a PrOI(001)/CaGeN2(100) heterostructure was studied in r2SCAN+rVV10 with HSE06 band edges (remark: 4f levels left out), where its valence band offset of PrOI with respect to CaGeN2 equals -1.85 eV and its conduction band offset of PrOI with respect to CaGeN2 equals -1.54 eV. Within r2SCAN+rVV10 with HSE06 band edges, P42/ncm AuI(001) on Pm-3m KMgF3(100) is found to have a valence band offset of AuI with respect to KMgF3 of 4.29 eV and a conduction band offset of AuI with respect to KMgF3 of -3.40 eV. Within r2SCAN+rVV10 with HSE06 band edges, a PbSe(100)/orthorhombic BaTiO3(100) heterostructure is found to have a valence band offset of PbSe with respect to BaTiO3 of 2.75 eV. Within r2SCAN+rVV10 with HSE06 band edges, a Si3Ge(110) [diamond structure (100)]/Ba3P4(010) heterostructure is found to have a valence band offset of Si3Ge with respect to Ba3P4 of 0.46 eV and a conduction band offset of Si3Ge with respect to Ba3P4 of 0.22 eV. a ScNbO4(010)/BaNiO3(11-20) heterostructure was studied in r2SCAN+rVV10 with HSE06 band edges, where its valence band offset of ScNbO4 with respect to BaNiO3 equals 0.35 eV and its conduction band offset of ScNbO4 with respect to BaNiO3 equals 2.29 eV. F-43m AlP(110) on Cmcm Sr3Sn2O7(100) was studied in r2SCAN+rVV10 with HSE06 band edges, where its valence band offset of AlP with respect to Sr3Sn2O7 equals 2.32 eV and its conduction band offset of AlP with respect to Sr3Sn2O7 equals 0.45 eV. I41/a BaAu2O4(101) on R-3m MgAl2Se4(0001) was studied in r2SCAN+rVV10 with HSE06 band edges, where its valence band offset of BaAu2O4 with respect to MgAl2Se4 equals -0.96 eV and its conduction band offset of BaAu2O4 with respect to MgAl2Se4 equals 0.08 eV. F-43m AlAs(111)A on F-43m GaP(111)B, fit 3 was studied in r2SCAN+rVV10 with HSE06 band edges (remark: not checked against measurements), where its valence band offset of AlAs with respect to GaP equals 0.07 eV and its conduction band offset of AlAs with respect to GaP equals -0.17 eV. a Ba5Nb4O15(0001)/Li2PdO2(011) heterostructure was studied in r2SCAN+rVV10 with HSE06 band edges, where its valence band offset of Ba5Nb4O15 with respect to Li2PdO2 equals -2.31 eV and its conduction band offset of Ba5Nb4O15 with respect to Li2PdO2 equals -1.45 eV. an ErNiSb(110)/AgInS2(101) heterostructure was studied in r2SCAN+rVV10 with HSE06 band edges (remark: 4f levels left out), where its valence band offset of ErNiSb with respect to AgInS2 equals 1.20 eV and its conduction band offset of ErNiSb with respect to AgInS2 equals 0.15 eV. Within r2SCAN+rVV10 with HSE06 band edges, an In4Te3(010)/FeSi(110) heterostructure is found to have a valence band offset of In4Te3 with respect to FeSi of 0.55 eV and a conduction band offset of In4Te3 with respect to FeSi of -0.44 eV. I-42d AgGaS2(101) on F-43m SiGe(110) was studied in r2SCAN+rVV10 with HSE06 band edges, where its valence band offset of AgGaS2 with respect to SiGe equals -1.14 eV and its conduction band offset of AgGaS2 with respect to SiGe equals 0.12 eV.